AgAu2Sn (space group F-43m, No. 216) | DFT (LDA) | volume 18.0 Å³ per atom
PbPtSe4, sheet | DFT-r2SCAN | ionization potential 5.63 eV
ZrTi2Cr2N5 (space group R3m, No. 160), [0001] axis strained uniaxially by +3% | DFT-PBE | spin polarisation near the Fermi level -22.10 % | uniaxial stress, positive in tension 9.043 GPa
Fe2CoNi (space group P2/m), -2.4% biaxial strain in the (100) plane, other dimensions held | EAM (force field) | energy relative to the unstrained cell 17.04 meV/atom | mean in-plane stress, positive in tension -10.57 GPa
W4SSe6Te (space group Cm), -0.75% biaxial strain in the (100) plane | r2SCAN+D3(BJ) | longest distance from W to its first shell of neighbours 2.702 Å | strain normal to the (100) plane 0.330 %
Sn3ZnO4 (space group P4mm, No. 99) | rVV10 | formation energy -1.35 eV per atom
PbSi2N4 (space group Imma) | MACE-MPA-0+D3(BJ) (machine-learned potential) | shear modulus (Hill average) 128.6 GPa | Young's modulus (Hill average) 325.4 GPa | Poisson's ratio (Hill average) 0.265 | longitudinal speed of sound in a polycrystal 7.489 km/s | transverse speed of sound in a polycrystal 4.232 km/s | elastic Debye temperature 638.9 K
In2Ga2AsSb3 (space group Cm, No. 8) | DFT-PBEsol (remark: without LO-TO splitting) | highest zone-center phonon frequency 229 cm⁻¹
PdMn3O7 (space group P21/m, No. 11) | PBE+U | largest spin moment on one atom 3.400 μB
Ga4TeSe3 (space group P3m1), -3% biaxial strain in the (0001) plane, other dimensions held | PBE+D3(BJ) (remark: without LO-TO splitting) | highest zone-center phonon frequency 309 cm⁻¹
TiHfCN (space group R-3m, No. 166) | WC | density of states within about 0.2 eV of the Fermi level 0.315 states/eV per atom
YGa2AlN4 (space group Pm) | PET-OMAD-S (machine-learned potential) | volume 12.6 Å³ per atom